Crystal, Symmetry, System, Theory, Remark, Result
EuZrC₄, C2/m, -, SevenNet-0 (machine-learned potential), doubtful: it relaxed to a cell whose proportions differ from the given one's by over 8%, lowest zone-centre optic mode frequency (negative when imaginary) 86.65 1/cm
wurtzite cadmium telluride, -, uniaxial strain ∥ [1-100]: +0.5%, PET-OMat-S+D3(BJ) (machine-learned potential), -, "strain-induced change in total energy 0.091 meV atom⁻¹; uniaxial stress (+ tensile, − compressive) 0.172 GPa"
CrMoCN, P-6m2, at 4 GPa, PBEsol, -, lattice parameter a 2.756 Å; cell length c 10.81 Å; density 8.126 g/cm³; mean nearest-neighbour (NN) spacing 2.049 Å; minimum first-shell coordination distance d_min of C 2.022 Å; maximum distance from C to its first-shell neighbors 2.151 Å
TaCd₃, Pm-3m, "biaxially strained by +1% in the (001) plane, cell otherwise fixed", r²SCAN, -, average DOS within approximately ±0.2 eV of the Fermi level 0.362 states/eV per atom; mean Fermi velocity ⟨vF⟩ 5.431 10⁵ m/s; strain-induced change in total energy 2.399 meV atom⁻¹; direction-averaged in-plane stress σip (positive for tension) 2.359 GPa